First-principles data

Calculations on Tl3Br2I(11-20) in P-6m2 (t_film = 4.5 Å) with PBEsol yield an EA of 2.68 eV.

Experimentally, GeO2 (P3221) has a band gap of 6.6 eV (hexagonal, quartz type). With HSE06@PBE, we obtain for alpha-quartz GeO2 in P3221 a calculated largest energy gap near the Fermi level of 5.276 eV and a calculated energy separation between the highest filled and lowest empty states of 5.276 eV.

Calculations on In4NAs3(11-20) in R3m (t_film = 10.2 Å) with r2SCAN yield an EA of 4.55 eV.

Calculations on YSc2N3(0 1 0) in Immm (t_film = 9.4 Å) with HSE06 yield a calculated lowest direct bandgap of 1.200 eV.

With r2SCAN, we obtain for Cd at the Al position in AlCu in R-3m (1 in every 16 substituted) a DOS within ~0.4 eV of EF of 0.288 states/eV per atom.

With r2SCAN, we obtain for a neutral vacant Hg site in YHg in Pm-3m (32-atom simulation cell) an average outward relaxation of the first-neighbor shell around the defect of -0.037 Å and a maximum displacement of a host atom from its unrelaxed position of 0.073 Å.

As measured, EuS (Fm-3m) has a formation enthalpy of -106.7 kcal/mol (298 K). With PBEsol, we obtain for EuS in Fm-3m an enthalpy of formation of -2.27 eV/atom.

Calculations on the (001) surface of LiAlO2 in P41212 (9.4 Å film) with PBE yield a calculated lowest direct bandgap of 3.796 eV.

With PBE, we obtain for a sheet of WSSe in Pm (4 layers) (remark: doubtful) a valence band maximum below the vacuum level of 4.28 eV.

Calculations on a neutral Ba interstitial in Ba3AlNbO7 in I4mm (24-atom cell) with PBE yield a calculated largest energy gap near the Fermi level of 1.209 eV and a calculated energy separation between the highest filled and lowest empty states of 0.000 eV.

Calculations on NaLiZrMoO6 in R3 with PBE yield an enthalpy of formation of -2.43 eV/atom.

Calculations on Sm-type Li with PBEsol yield a DOS within ~0.4 eV of EF of 0.472 states/eV per atom.

Calculations on a 2D slab of ordered W0.5Mo0.5Se2 in C2/m (number of layers: 2) with r2SCAN+rVV10 yield an avg. NN distance rNN of 2.530 Å, a geometric thickness (center to center of the outermost atoms) of 9.917 Å and an average interlayer spacing of 6.588 Å.

With r2SCAN+rVV10, we obtain for ordered InAs0.5P0.5 in P3m1 an elastic stiffness constant C44 of 25.07 GPa, a Voigt-Reuss-Hill Poisson ratio ν_VRH of 0.297, a longitudinal wave velocity of the polycrystalline aggregate of 4.508 km s⁻¹, an aggregate shear-wave velocity VS of 2.424 km s⁻¹ and an elastic-constant Debye temperature TD of 269.3 K.

Calculations on β-WP2(0 1 0) (t_film = 16.7 Å) with PBE yield an E_vac − EF of 4.97 eV.

With r2SCAN, we obtain for NiH(1 1 0) in Fm-3m (t_film = 9.1 Å) a DOS within ~0.2 eV of EF of 0.560 states/eV per atom.

With PBEsol, we obtain for Mn2NiZn in P4/mmm a DOS within ~0.2 eV of EF of 0.674 states/eV per atom, a mean Fermi speed of 3.153 10⁵ m/s, a DOS spin polarization near EF of -47.02 %, a highest spin magnetic moment among all atomic sites of 3.107 μ_B, a GH of 53.29 GPa and a Young's modulus (Voigt–Reuss–Hill average) of 141.5 GPa.

Calculations on W2MoSi6(0 0 1) in C222 (t_film = 6.6 Å) with LDA yield an E_vac − EF of 4.58 eV.

With PBEsol, we obtain for zinc blende Sn0.5Ge0.5(1 1 0) (H-terminated 6.5 Å slab) a slab thickness between the outermost non-H nuclei of 4.241 Å and a smallest separation between two non-hydrogen atoms of 2.622 Å.

With HSE06@PBE, we obtain for a 2D slab of HfSeS in P3m1 (number of layers: 2) a calculated VBM–CBM gap of 1.47 eV.

With HSE06@PBE, we obtain for ordered CdSe0.5S0.5(1 0 0) in Pmn21 (t_film = 6.4 Å) a calculated VBM–CBM gap of 2.43 eV.

Calculations on In3Al3P2Sb4 in Cm with PBEsol (remark: doubtful: it includes the strain energy of another functional's geometry) yield an enthalpy of formation of -0.11 eV/atom.

With PET-OMAD-S (machine-learned potential), we obtain for InGa4P3As2 in Cm a lowest zone-centre optic mode frequency (negative when imaginary) of 51.35 1/cm.

Calculations on the (110) surface of MoB4 in Immm (12.6 Å film) with PBEsol yield an avg. NN distance rNN of 1.835 Å, a z_max − z_min of the slab's atomic positions of 10.70 Å and a shortest interatomic contact of 1.675 Å.